SbScO₃ in R3m was studied in SCAN0, where its theoretical band gap equals 5.59 eV. ordered ZnPSe₂.₅S₀.₅ in P1 was studied in GW (G0W0 from r2SCAN), where its theoretical band gap equals 2.62 eV. Within HSE06, Mg2ZnO3 in P3m1 (at 6 GPa) is found to have a theoretical band gap of 3.76 eV. LuInW2O8 in P-3m1 (on the lattice of ScInW2O8) was studied in r2SCAN+rVV10, where its theoretical band gap equals 4.12 eV.